According to MACE-MPA-0 (machine-learned potential), rhombohedral CdAs2PbO6 [R3] has a formation enthalpy of -1.21 eV/atom.

At the r²SCAN level, CrPt2 [Immm] (remark: not the ground state; doubtful) shows a formation enthalpy of -0.10 eV/atom.

At the r²SCAN level, rhombohedral Rb4PbP2 [R-3m] shows a formation enthalpy of -0.19 eV/atom.

According to BEEF-vdW, tetragonal NiZnAl4 [I41/amd] has a formation enthalpy of -0.21 eV/atom.

At the SCAN+rVV10 level, monoclinic Cs2SiGeH6 [Pm] shows a formation enthalpy of -0.22 eV/atom.

At the HSE level, orthorhombic La2ZnSi [Pmc21] shows a formation enthalpy of -0.57 eV/atom.

At the r²SCAN level, orthorhombic YGa2AlN4 [Pmm2] shows a formation enthalpy of -1.03 eV/atom.

According to GGA-PBEsol, tetragonal NaGaS2 [I4/mcm] has a formation enthalpy of -0.91 eV/atom.

At the r²SCAN level, monoclinic Ba3SrAg4S6 [Cm] shows a formation enthalpy of -1.45 eV/atom.

According to SG4, monoclinic Zn2Sn2As3Sb [C2] has a formation enthalpy of -0.07 eV/atom.

According to r2SCAN+D3(BJ)-ATM, monoclinic La3Y3Bi3Te2Se [Cm] has a formation enthalpy of -1.55 eV/atom.

According to r²SCAN, cubic ordered CoSn1.5Ge0.5 [Pn-3m] has a formation enthalpy of 0.08 eV/atom.

According to rev-vdW-DF2, hexagonal Ti2Al [P63/mmc] has a formation enthalpy of -0.32 eV/atom.

According to r2SCAN+rVV10, cubic MoSnO4 [P213] has a formation enthalpy of -1.92 eV/atom.

At the HSE level, tetragonal SbSO [I4/mmm] shows a formation enthalpy of -0.60 eV/atom.

At the RPA@r2SCAN level, cubic CdO [Fm-3m] shows a formation enthalpy of -1.24 eV/atom. In experiments on CdO (Fm-3m), the formation enthalpy is -62.35 kcal/mol (298 K).

According to optB88-vdW, MoV2S6 [R-3] (remark: doubtful: it includes the strain energy of another functional's geometry) has a formation enthalpy of -0.98 eV/atom.

According to SOGGA, tetragonal ScHfAg4 [P4/mmm] has a formation enthalpy of -0.20 eV/atom.

According to TPSS, Zr3MoPt2 [P4/mmm] (remark: doubtful: it includes the strain energy of another functional's geometry) has a formation enthalpy of -0.68 eV/atom.

According to GGA-PBEsol, Ti3TaN [Pm-3m] has a formation enthalpy of -0.80 eV/atom.

At the DFT-LDA level, tetragonal CaZn2GaSi [I-4m2] shows a formation enthalpy of -0.33 eV/atom.

At the r²SCAN level, rhombohedral Si5C2Ge2Sn [R3m] shows a formation enthalpy of 0.47 eV/atom.

At the MS-PBEl level, orthorhombic CuSi [Immm] shows a formation enthalpy of 0.10 eV/atom.

At the RPA@r2SCAN level, NbRhSn [F-43m] shows a formation enthalpy of -0.56 eV/atom.

At the AM05 level, Ti2YS [R3m] (remark: doubtful: it includes the strain energy of another functional's geometry) shows a formation enthalpy of -0.59 eV/atom.

At the DFT-LDA level, monoclinic Zn2HgAsI3 [Pm] shows a formation enthalpy of -0.54 eV/atom.

At the r²SCAN level, tetragonal Cu2CdI4 [I-42m] shows a formation enthalpy of -0.55 eV/atom.

According to r²SCAN, Ca3PbSe4 [Pmmm] has a formation enthalpy of -1.90 eV/atom.

According to HSE, tetragonal Rb2GaH5 [I4mm] has a formation enthalpy of -0.14 eV/atom.

According to GGA-PBEsol, rhombohedral In2Ga2Al3As7 [R3m] has a formation enthalpy of -0.31 eV/atom.

According to DFT-LDA, tetragonal ordered In2.5Ga0.5S4 [I-4] (remark: doubtful: it includes the strain energy of another functional's geometry) has a formation enthalpy of -0.71 eV/atom.

According to r2SCAN+SOC, Ba2CuAg [R3m] has a formation enthalpy of -0.13 eV/atom.